Computed values

Within PBEsol, orthorhombic RbNaAuBi [Ama2] is found to have a shear modulus (Hill average) of 6.29 GPa, a Young's modulus (Hill average) of 16.92 GPa, a Poisson's ratio (Hill average) of 0.345, a longitudinal speed of sound in a polycrystal of 2.020 km/s and a transverse speed of sound in a polycrystal of 0.982 km/s.
orthorhombic Ti₂PtAu [Cmmm] was studied in MACE-MPA-0 (machine-learned potential), where its shear modulus (Hill average) equals 48.65 GPa, its Young's modulus (Hill average) equals 133.1 GPa, its Poisson's ratio (Hill average) equals 0.368, its longitudinal speed of sound in a polycrystal equals 4.320 km/s, its transverse speed of sound in a polycrystal equals 1.973 km/s and its elastic Debye temperature equals 261.7 K.
triclinic Ra₃Sr₃Se₂O₄ [P1̄] was studied in PBEsol, where its shear modulus (Hill average) equals 16.83 GPa, its Young's modulus (Hill average) equals 42.54 GPa, its Poisson's ratio (Hill average) equals 0.264, its longitudinal speed of sound in a polycrystal equals 2.939 km/s and its transverse speed of sound in a polycrystal equals 1.666 km/s.
Within MACE-MPA-0+D3(BJ) (machine-learned potential), Cs3AgAuI [I4/mmm] is found to have a shear modulus (Hill average) of 7.19 GPa, a Young's modulus (Hill average) of 18.01 GPa, a highest zone-centre vibration of the computed cell of 77.98 cm⁻¹, an energy of mixing from Cs3Au2I and Cs3Ag2I in the P4/mmm structure of 1.128 meV/atom, a Poisson's ratio (Hill average) of 0.252 and a longitudinal speed of sound in a polycrystal of 1.991 km/s.
rhombohedral Rb₂SrSe₂O₈ [R3̄m] was studied in PBEsol, where its shear modulus (Hill average) equals 17.16 GPa, its Young's modulus (Hill average) equals 44.78 GPa, its elastic constant C11 equals 60.67 GPa, its elastic constant C12 equals 33.71 GPa, its elastic constant C13 equals 22.03 GPa and its elastic constant C33 equals 67.89 GPa.
Ca2RuNi2 [Immm] was studied in PET-OMat-S (machine-learned potential), where its shear modulus (Hill average) equals 37.73 GPa, its Young's modulus (Hill average) equals 97.09 GPa, its Poisson's ratio (Hill average) equals 0.286, its longitudinal speed of sound in a polycrystal equals 4.893 km/s, its transverse speed of sound in a polycrystal equals 2.676 km/s and its elastic Debye temperature equals 334.0 K.
Within PET-MAD-S 1.6 (machine-learned potential), monoclinic Ta₂VCN₂ [Cm] is found to have a shear modulus (Hill average) of 208.7 GPa, a Young's modulus (Hill average) of 498.2 GPa, a Poisson's ratio (Hill average) of 0.194, a longitudinal speed of sound in a polycrystal of 6.731 km/s, a transverse speed of sound in a polycrystal of 4.149 km/s and an elastic Debye temperature of 625.5 K.
tetragonal ordered ZnSi₀.₅Ge₀.₅Sb₂ [I4̄] was studied in PBEsol, where its shear modulus (Hill average) equals 30.52 GPa, its Young's modulus (Hill average) equals 77.17 GPa, its highest zone-centre vibration of the computed cell equals 328.7 cm⁻¹, its energy of mixing from ZnGeSb2 and ZnSiSb2 in the I-42d structure equals 0.158 meV/atom, its Poisson's ratio (Hill average) equals 0.264 and its longitudinal speed of sound in a polycrystal equals 4.194 km/s.
tetragonal Y₂ZnGa [P4/mmm] was studied in MACE-MPA-0 (machine-learned potential), where its shear modulus (Hill average) equals 32.95 GPa, its Young's modulus (Hill average) equals 84.61 GPa, its elastic constant C11 equals 97.13 GPa, its elastic constant C12 equals 50.93 GPa, its elastic constant C13 equals 50.28 GPa and its elastic constant C33 equals 90.65 GPa.
Within PET-OMAD-S (machine-learned potential), Cs2KIrBr6 [Fm-3m] is found to have a shear modulus (Hill average) of 7.87 GPa, a Young's modulus (Hill average) of 20.66 GPa, an elastic constant C11 of 41.53 GPa, an elastic constant C12 of 6.89 GPa, an elastic constant C44 of 4.34 GPa and a Poisson's ratio (Hill average) of 0.313.
hexagonal W₄ZnGeC₂ [P6̄m2] was studied in PET-OMAD-S (machine-learned potential), where its shear modulus (Hill average) equals 89.30 GPa, its Young's modulus (Hill average) equals 234.3 GPa, its elastic constant C11 equals 308.1 GPa, its elastic constant C12 equals 135.8 GPa, its elastic constant C13 equals 172.6 GPa and its elastic constant C33 equals 289.0 GPa.
Within PET-OMat-S (machine-learned potential), Sc5TiIn2N2 [I4/mmm] is found to have a shear modulus (Hill average) of 81.20 GPa, a Young's modulus (Hill average) of 195.5 GPa, a highest zone-centre vibration of the computed cell of 490.8 cm⁻¹, an energy of mixing from Ti3InN and Sc3InN in the Pm-3m structure of 18.32 meV/atom, a Poisson's ratio (Hill average) of 0.204 and a longitudinal speed of sound in a polycrystal of 6.560 km/s.
monoclinic ordered Bi₂Se₁.₅S₀.₅Te [Pm] was studied in SevenNet-l3i5+D3(BJ) (machine-learned potential), where its shear modulus (Hill average) equals 13.33 GPa, its Young's modulus (Hill average) equals 34.40 GPa, its highest zone-centre vibration of the computed cell equals 211.9 cm⁻¹, its energy of mixing from Bi2Se2Te and Bi2S2Te in the R-3m structure equals 1.062 meV/atom and its Poisson's ratio (Hill average) equals 0.290.
monoclinic CaWO₄ [P2/c] was studied in PET-OMAD-S (machine-learned potential), where its shear modulus (Hill average) equals 33.44 GPa, its Young's modulus (Hill average) equals 88.09 GPa, its energy relative to the I41/a structure equals 7.66 meV/atom, its Poisson's ratio (Hill average) equals 0.317, its longitudinal speed of sound in a polycrystal equals 4.460 km/s and its transverse speed of sound in a polycrystal equals 2.307 km/s. Experimentally, CaWO4 (I41/a) has a shear modulus of 37 GPa and a Young's modulus of 96 GPa. Experimentally, CaWO4 (tetragonal, I41/a) has a Poisson's ratio of 0.299 (293 K, Hill average of single-crystal elastic constants), a longitudinal speed of sound of 4.697 km/s (293 K, Hill average of single-crystal elastic constants) and a transverse speed of sound of 2.465 km/s (295 K, Hill average of measured adiabatic single-crystal elastic constants).
monoclinic Co₂PdNi₂ [C2/m] was studied in SevenNet-0 (machine-learned potential), where its shear modulus (Hill average) equals 59.59 GPa, its Young's modulus (Hill average) equals 163.1 GPa, its Poisson's ratio (Hill average) equals 0.368, its longitudinal speed of sound in a polycrystal equals 5.464 km/s, its transverse speed of sound in a polycrystal equals 2.497 km/s and its elastic Debye temperature equals 367.3 K.
triclinic Ba₃As₂P₄N₈O₆ [P1̄] was studied in SevenNet-0 (machine-learned potential), where its shear modulus (Hill average) equals 38.71 GPa, its Young's modulus (Hill average) equals 97.91 GPa, its highest zone-centre vibration of the computed cell equals 1118 cm⁻¹, its energy of mixing from Ba3P6N8O6 and Ba3As6N8O6 in the P-3 structure equals -3.403 meV/atom, its Poisson's ratio (Hill average) equals 0.265 and its longitudinal speed of sound in a polycrystal equals 5.170 km/s.